Calculations on Mg7Ag5In in Imm2 with r2SCAN yield a DOS at the Fermi level of 0.24 per eV per atom.
Calculations on orthorhombic tungsten iron boride WFeB in #62 with r2SCAN yield a (ρλ)_max (worst transport axis) of 14.8 ×10⁻¹⁶ Ω m².
Calculations on monoclinic Fe-Ni-Ir compound Fe2Ni2Ir in #12 with r2SCAN yield an elastic constant C46 of -2.5 GPa.
With r2SCAN, we obtain for triclinic Y12Si5S28 in #1 a DOS effective mass md* of the conduction band of 1.9 m_0, a Nc at 300 K of 6.8e+19 per cm³, an energy separation between the two lowest conduction bands of 0.32 eV, an effective mass of a hole (m*h) of 4.4 m_0, a valence band DOS mass of 6.5 m_0 and an effective density of states in the valence band at 300 K of 4.1e+20 per cm³.
Calculations on monoclinic barium strontium yttrium oxide Ba2SrYO4 in #10 with r2SCAN yield an imaginary part of the interband dielectric function at 0.5 eV of 3.1, an imaginary part of the interband dielectric function at 0.75 eV of 0.73, an imaginary part of the interband dielectric function at 1 eV of 1.2, an imaginary part of the interband dielectric function at 1.25 eV of 0.40, an imaginary part of the interband dielectric function at 1.5 eV of 0.67 and an imaginary part of the interband dielectric function at 2 eV of 0.58.
With r2SCAN+U shifted to the HSE06 gap, we obtain for MgTi11O20 in Cm a calculated E_onset − Eg of 0.08 eV, a threshold energy for direct absorption of 10 per micrometer of 1.65 eV, an absorption coefficient at 589 nm from direct transitions of 17 per μm and a η_max of an ideal 0.5 μm thick solar cell (direct transitions only) of 29.0 %.
With r2SCAN, we obtain for BaLa2PtO5 in P4/mbm a ΔE(VB1–VB2) of 0.03 eV.
Calculations on tetragonal Ba-Sr-Zn compound Ba2SrZn3 in #123 with r2SCAN yield a plasma energy ħω_p of 4.37 eV, a vF,rms of 5.99 ×10⁵ m/s, a resistivity–mean free path product (ρλ) of 16.1 ×10⁻¹⁶ Ω m², a smallest intraband plasma frequency of 4.02 eV, an ωp,max of 4.54 eV and a ρλ product along the best axis of 14.4 ×10⁻¹⁶ Ω m².
Calculations on trigonal Cd5TeSe4 in #156 with r2SCAN+rVV10 shifted to the HSE06 gap yield a calculated E_onset − Eg of 0.66 eV, a threshold energy for direct absorption of 10 per micrometer of 3.11 eV, an absorption coefficient at 589 nm from direct transitions of 4.9 per μm and a η_max of an ideal 0.5 μm thick solar cell (direct transitions only) of 19.4 %.
With r2SCAN+U shifted to the HSE06 gap, we obtain for monoclinic aluminum vanadium oxide AlV3O6 in #5 a principal refractive index at 589 nm (axis inclined 39° to c) of 1.78, a 589 nm refractive index along an indicatrix axis inclined at 39° to a of 2.37 and a real part of the refractive index for E ∥ b at 589 nm of 2.40.
Calculations on hexagonal lanthanum lead antimonide La5Pb3Sb in #193 with r2SCAN yield a plasma energy ħω_p of 0.75 eV, a vF,rms of 1.73 ×10⁵ m/s, a resistivity–mean free path product (ρλ) of 166 ×10⁻¹⁶ Ω m², a smallest intraband plasma frequency of 0.66 eV, an ωp,max of 0.90 eV and a ρλ product along the best axis of 130 ×10⁻¹⁶ Ω m².
Calculations on LiRhI4 in C2/m with r2SCAN+rVV10 yield an E_hull of 34 meV/atom, a cohesive energy of 2.87 eV per atom, a density of 5.71 g/cc and a SOC-corrected formation energy of -0.645 eV per atom.
Calculations on monoclinic C6H14N8O10S in #15 with r2SCAN+rVV10 yield a heat of formation of -0.68 eV per atom.
Calculations on trigonal lanthanum rhodium bismuth antimonide La3Rh4Bi2Sb2 in #164 with r2SCAN yield an atomic volume of 24.2 Å³ per atom.
With r2SCAN+rVV10, we obtain for triclinic cesium mercury indium chloride Cs2HgIn2Cl6 in #2 a heat of formation of -1.53 eV per atom.
Calculations on monoclinic francium platinum phosphide FrPtP in #14 with HSE06 yield a calculated VBM–CBM gap of 0.00 eV.
Calculations on tetragonal Ti2FeNiPt2Ga2 in #115 with r2SCAN yield an EFG Vzz (Ni) of 0.07 ×10²¹ V/m², a Ni quadrupolar asymmetry parameter ηQ of 0.00, a Ni quadrupolar coupling magnitude of 0.273 MHz, a highest zero-field quadrupole resonance frequency of the Ni nuclei of 0.136 MHz, an EFG Vzz (Ga) of -0.76 ×10²¹ V/m² and a Ga quadrupolar asymmetry parameter ηQ of 0.67.
Calculations on Sc3FeAl3Si2 in P-62m with r2SCAN yield a (ρλ)_max (worst transport axis) of 129 ×10⁻¹⁶ Ω m².
Calculations on tetragonal lanthanum nickel palladium arsenide La2NiPd3As4 in #115 with r2SCAN yield a (ρλ)_max (worst transport axis) of 50.9 ×10⁻¹⁶ Ω m².
With r2SCAN+U+rVV10, we obtain for Mn2TiO6 in C2/m a hole eff. mass (13° from bc-plane normal) of 2.9 m_0, a mh* along b of 4.0 m_0 and a valence-band hole effective mass at an angle of 13° to c of 6.0 m_0.
Calculations on CaBi2RhO6 in P21/c with r2SCAN yield a plasma energy ħω_p of 0.95 eV, a vF,rms of 1.45 ×10⁵ m/s, a resistivity–mean free path product (ρλ) of 85.3 ×10⁻¹⁶ Ω m², a smallest intraband plasma frequency of 0.67 eV, an ωp,max of 1.11 eV and a ρλ product along the best axis of 64.6 ×10⁻¹⁶ Ω m².
Calculations on tetragonal InCrSbO6 in #102 with HSE06 yield a calculated smallest direct gap of 2.11 eV and a calculated Eg (with SOC) of 2.11 eV.
With r2SCAN, we obtain for trigonal lanthanum copper zinc phosphide LaCuZnP2 in #156 a La 5d PDOS per atom integrated over occupied states of 2.1, a La 4f PDOS per atom integrated over occupied states of 0.2, an occupied La 4f band centre relative to the VBM of -2.02 eV, a Cu 3d PDOS per atom integrated over occupied states of 9.7, an occupied Cu 3d band centre relative to the VBM of -2.91 eV and a Zn 3d PDOS per atom integrated over occupied states of 10.
Calculations on hexagonal cerium nickel boride CeNi4B in #191 with r2SCAN yield a mean Ce Bader volume of 17.8 Å3, a mean Ni Bader volume of 12.2 Å3 and a mean B Bader volume of 7.7 Å3.